Calculated properties

formula & symmetry & case & functional & result \\
\hline
Mo$_{4}$Ta & I4/m & +3.6% isotropic strain within the (001) plane & DFT-PBEsol & mean density of states in a window of roughly ±0.2 eV centred on E$_{F}$ 0.539 states/eV per atom; strain energy 61.64 meV/atom; average in-plane stress (σ$_{xx}$ + σ$_{yy}$)/2 (tensile > 0) 16.31 GPa \\
Al$_{3}$GeZr$_{2}$ & Pmm2 & - & DFT-PBEsol & mean density of states in a window of roughly ±0.2 eV centred on E$_{F}$ 0.485 states/eV per atom; VRH shear modulus G 46.59 GPa; aggregate Young's modulus Y (VRH) 122.3 GPa; ν (Hill average) 0.312; polycrystalline longitudinal sound velocity 5.704 km/s; aggregate shear-wave velocity V$_{S}$ 2.980 km/s \\
L12 TiAl3 & Pm-3m & - & WC & mean density of states in a window of roughly ±0.2 eV centred on E$_{F}$ 0.602 states/eV per atom; mean carrier speed at the Fermi energy 5.035 10⁵ m/s \\
Mo$_{2}$O$_{3}$ & R$\bar{3}$c & uniaxial [11$\bar{2}$0] strain of +0.5% & DFT-r2SCAN & mean density of states in a window of roughly ±0.2 eV centred on E$_{F}$ 0.141 states/eV per atom \\
CoTa$_{3}$W$_{2}$ & P4/mmm & - & DFT (LDA) & mean density of states in a window of roughly ±0.2 eV centred on E$_{F}$ 0.874 states/eV per atom \\
MnPt$_{8}$ & I4/mmm & [100]–[001] shear strain: +6.75% & DFT-r2SCAN & mean density of states in a window of roughly ±0.2 eV centred on E$_{F}$ 0.969 states/eV per atom; spin polarisation near the Fermi level 14.96 %; highest spin moment of any atom 4.100 μB; strain energy 23.52 meV/atom; stress in shear 7.286 GPa \\
CeIr & P6$_{3}$/mmc & - & PBEsol+U & mean density of states in a window of roughly ±0.2 eV centred on E$_{F}$ 2.143 states/eV per atom; mean carrier speed at the Fermi energy 1.396 10⁵ m/s \\
AlHfTi$_{6}$ & P$\bar{6}$m2 & - & DFT-PBEsol & mean density of states in a window of roughly ±0.2 eV centred on E$_{F}$ 0.902 states/eV per atom \\